DFT results

Formula  Symmetry  System  Functional  Remark  Formation energy with the Fermi level at midgap [eV]
Ag1 As1 Ga2 Se2  I-4m2, No. 119  substitutional silicon impurity at the gallium site, in the growth that favours it most  r²SCAN+rVV10 with HSE06 band edges  -  0.53
Al2 S3  I4₁/amd, No. 141  substitutional magnesium impurity at the aluminum site, site 8e at 0 0.25 0.2, in the growth that favours it most  r²SCAN with HSE06 band edges  further charges may be stable  0.16